Computed values

When intermetallic BaCa2Ag3 (P4/mmm) is calculated with DFT (r2SCAN), the rigidity modulus is 15.6 GPa, the elastic modulus (E) is 40.7 GPa, the Poisson ratio (ν) is 0.31, the calculated density is 5.42 g cm⁻³, the bulk modulus of elasticity is 35.1 GPa and the elastic anisotropy index Aᵁ is 0.12.

We ran DFT (r2SCAN) on Cu5Zn4Te3O18 (C2/c) and found that its rigidity modulus is 40.1 GPa, its elastic modulus (E) is 109 GPa, its Poisson ratio (ν) is 0.36, its calculated density is 6.17 g cm⁻³, its bulk modulus of elasticity is 132 GPa and its elastic anisotropy index Aᵁ is 2.4.

When Cu3Au-type Pt3In is calculated with DFT (r2SCAN), the rigidity modulus is 67.3 GPa, the elastic modulus (E) is 183 GPa, the Poisson ratio (ν) is 0.36, the calculated density is 18 g cm⁻³, the bulk modulus of elasticity is 220 GPa and the elastic anisotropy index Aᵁ is 0.36. Experimentally, it has a density of 18.33 g/cm³ (yixunite, given as specific gravity).

When KNiIO6 (P312) is calculated with DFT (r2SCAN), the rigidity modulus is 33.4 GPa, the elastic modulus (E) is 85.1 GPa, the Poisson ratio (ν) is 0.27, the calculated density is 4.12 g cm⁻³, the bulk modulus of elasticity is 50.1 GPa and the elastic anisotropy index Aᵁ is 3.0.